First-principles data

According to DFT-PBEsol, a freestanding sheet of HfZrSe4 (remark: doubtful: the gap is so narrow that the bands may be inverted) has a hole mass (harmonic mean over directions) of 0.154 m_e.
At the RPBE level, orthorhombic ZrS2 (zirconium disulphide) (Pca21, #29) (-0.75% uniaxial strain along [100]) shows a hole mass (harmonic mean over directions) of 0.406 m_e.
According to DFT-PBE, HfZrSn2S8 (C2/m) (-0.5% uniaxial strain along [010]) has a hole mass (harmonic mean over directions) of 0.724 m_e, an energy relative to the unstrained cell of 0.139 meV/atom and a uniaxial stress, positive in tension of -0.315 GPa.
According to SCAN, monoclinic Mg4S3Te (Pm, #6) has a hole mass (harmonic mean over directions) of 0.676 m_e.
According to DFT-PBE, orthorhombic HfZr3O8 (Amm2, #38) (-2% biaxial strain in the (001) plane) (remark: doubtful) has a hole mass (harmonic mean over directions) of 1.241 m_e.
According to DFT-PBEsol, Ruddlesden–Popper Ba3Zr2O7 has a hole mass (harmonic mean over directions) of 1.348 m_e.
According to DFT (r2SCAN), tetragonal Al2NP (P-4m2, #115) has a hole mass (harmonic mean over directions) of 0.486 m_e, a shear modulus (Hill average) of 72.12 GPa, a Young's modulus (Hill average) of 183.2 GPa, an elastic constant C11 of 252.0 GPa and an elastic constant C12 of 67.11 GPa.
At the DFT (r2SCAN) level, hexagonal MoSeTe (P-6m2, #187) shows a hole mass (harmonic mean over directions) of 0.998 m_e.
According to DFT (r2SCAN), tetragonal LaSc2S4I (P4/mmm, #123) has a hole mass (harmonic mean over directions) of 0.623 m_e, a shear modulus (Hill average) of 15.98 GPa, a Young's modulus (Hill average) of 43.62 GPa, an elastic constant C11 of 89.30 GPa and an elastic constant C12 of 56.40 GPa.
According to DFT-PBEsol, w-boron nitride (P63mc, #186) (+0.8% biaxial strain in the (11-20) plane) has a hole mass (harmonic mean over directions) of 0.688 m_e, an energy relative to the unstrained cell of 2.255 meV/atom and a mean in-plane stress, positive in tension of 8.067 GPa.
At the DFT-PBE level, cubic Pb2ZrTiO6 (lead zirconate titanate 50/50) (Fm-3m, #225) shows a hole mass (harmonic mean over directions) of 0.439 m_e.
According to DFT-PBEsol, tetragonal CsKF2 (P4/mmm, #123) (remark: doubtful) has a hole mass (harmonic mean over directions) of 1.493 m_e.
According to DFT-PBE, sulvanite-type Cu3TaSe4 (P-43m) has a hole mass (harmonic mean over directions) of 0.657 m_e.
At the r²SCAN+rVV10 level, monoclinic Ag2Nb4O11 (C2/m, #12) (remark: doubtful) shows a hole mass (harmonic mean over directions) of 2.558 m_e.
According to DFT-PBE, monoclinic Zn4SbB3O10 (Cm, #8) (remark: doubtful) has a hole mass (harmonic mean over directions) of 2.775 m_e.
According to DFT-PBE, monoclinic MgZn7O8 (Pm, #6) (+1.6% biaxial strain in the (010) plane, other dimensions held) has a hole mass (harmonic mean over directions) of 0.503 m_e, an energy relative to the unstrained cell of 5.007 meV/atom and a mean in-plane stress, positive in tension of 4.236 GPa.
At the DFT-PBE level, monoclinic KNaH4N2 (Pm, #6) (remark: doubtful) shows a hole mass (harmonic mean over directions) of 2.719 m_e.
According to DFT-PBE, trigonal LaYO3 (lanthanum yttriate) (P3m1, #156) (-0.75% uniaxial strain along [0001]) (remark: doubtful) has a hole mass (harmonic mean over directions) of 1.179 m_e.
At the DFT (r2SCAN) level, orthorhombic Sc2In3AlN6 (Amm2, #38) shows a hole mass (harmonic mean over directions) of 1.552 m_e.
At the DFT-PBEsol level, a freestanding sheet of HfZrSeS3O2 (-2% biaxial strain in its plane) shows a hole mass (harmonic mean over directions) of 0.300 m_e, an energy relative to the unstrained cell of 7.482 meV/atom and a mean in-plane stress, positive in tension of -2.910 N/m.
According to GLLB-SC, a freestanding sheet of SnPbSSe (+1.5% biaxial strain in its plane) has a hole mass (harmonic mean over directions) of 0.247 m_e.
At the DFT-PBEsol level, tetragonal YSc2GaN4 (I-4m2, #119) shows a hole mass (harmonic mean over directions) of 0.293 m_e.
According to DFT-PBEsol, α-stannous selenide (+2.4% biaxial strain in the (100) plane) has a hole mass (harmonic mean over directions) of 0.309 m_e. Experiment gives unstrained SnSe (orthorhombic, distorted NaCl, Pnma) a hole mass of 0.15 m_e.
According to LAK, Hf3GeO8 (Cmmm) (at 12 GPa) (remark: doubtful) has a hole mass (harmonic mean over directions) of 0.871 m_e.
At the TPSS level, monoclinic Sr2HfSnO6 (C2/m, #12) (remark: doubtful) shows a hole mass (harmonic mean over directions) of 2.071 m_e.
According to rev-vdW-DF2, monoclinic Ga4TeSe2S (Cm, #8) (+2.4% biaxial strain in the (001) plane) has a hole mass (harmonic mean over directions) of 0.319 m_e, an energy relative to the unstrained cell of 5.844 meV/atom and a mean in-plane stress, positive in tension of 1.670 GPa.
At the DFT-PBE level, orthorhombic GeSi2O6 (C222, #21) (-1.5% biaxial strain in the (001) plane, other dimensions held) (remark: doubtful) shows a hole mass (harmonic mean over directions) of 2.699 m_e.
At the DFT-PBE level, monoclinic Li4ScNbN4 (P2/m, #10) (-2% uniaxial strain along [100]) shows a hole mass (harmonic mean over directions) of 0.468 m_e.
According to DFT-PBE, tetragonal Mg2ScNbO6 (P4/mmm, #123) has a hole mass (harmonic mean over directions) of 1.783 m_e.
At the DFT-PBE level, MgZnHfSiO6 (R3) shows a hole mass (harmonic mean over directions) of 1.458 m_e.
According to PBE+D4+SOC, CdZnS2 (P-4m2) has a hole mass (harmonic mean over directions) of 0.402 m_e.
According to DFT-PBEsol, rhombohedral Sc3In2N5 (R-3m, #166) (+3% biaxial strain in the (0001) plane, other dimensions held) has a hole mass (harmonic mean over directions) of 0.574 m_e, an energy relative to the unstrained cell of 30.57 meV/atom and a mean in-plane stress, positive in tension of 13.26 GPa.